formula & symmetry & system & functional & remark & quadrupolar coupling constant of ⁹¹Zr [MHz] & spin density integrated over the atom's Voronoi cell [electrons] \\
\hline
monoclinic ZrO2 & P21/c & Sr on Zr's site next to Ta on Zr's site, charge 0, spin 1/2, about C1 symmetry, nucleus: Zr with 7 O at 2.04 to 2.24 Å, 3.13 Å from the atom with the most spin & r2SCAN on HSE06 geometries & this charge is never the stable one & -23.8 & -0.004 \\